Simulation summary

r²SCAN+rVV10 run on one adsorbed Ge atom on an Zn(0001) substrate finished: distance to the nearest Zn atom (at the easiest hop's saddle) = 2.46 Å, height above the clean surface's outermost atom (at the easiest hop's saddle) = 1.90 Å, Bader charge (at the easiest hop's saddle) = -0.14 e, magnitude of its Hirshfeld spin moment (at the easiest hop's saddle) = 0.00 μB